DFT results

Sr₂OBr₂ (Ibam), P on the O site, 1 in every 6 substituted by r²SCAN => total magnetic moment per cell 1 μB
silver antimony telluride (AgSbTe₂) (C2/m) by revTPSS (remark: doubtful: it includes the strain energy of another functional's geometry) => formation energy from the elements -0.05 eV atom⁻¹ [experiment: AgSbTe2 (Fm-3m): formation enthalpy -44.5 kJ/mol (298 K, EMF)]
Ba2MgAs2 (Cmc21), (100) surface, 4.5 Å film by r²SCAN => electron affinity 1.19 eV
beryllium diphosphide (BeP₂) (P2₁/c), neutral interstitial H, supercell size: 24 atoms, chemical potential limit: Be-rich by r2SCAN+D3(BJ)-ATM => energy of formation 1.78 eV